Calculated properties

formula; space group; theory; result
Bi₅In₂Ti₉Cs; Amm2; r²SCAN+rVV10; volume 24.7 Å³/atom
Co₂Fe₃Th; P6/mmm; DFT (r2SCAN); "largest atomic moment 2.79 μB; magnetisation 1.31 T; size of the spin polarisation at Fermi level 59 %; lead of parallel spins over the best other order 113 meV per magnetic atom"